First-principles data

## α-tellurium dioxide (P4_12_12), vanadium replacing tellurium, 1 in 8
LDA+U results
net spin moment of the cell: 1.002 μB
largest spin moment on one atom: 0.954 μB

## Hf4TiC5, (100) film, about 7 Å thick ({310} on the underlying cubic axes), with Si for the outermost C
SOGGA results
work function: 3.8 eV